Computed values

Q: What does r²SCAN give for Cu₄PtNiCo (C2/c) (remark: doubtful: it includes the strain energy of another functional's geometry)?
A: The enthalpy of mixing ΔH_mix from the Immm end members CoPt₂Cu₄ and CoNi₂Cu₄ is 0.335 meV atom⁻¹.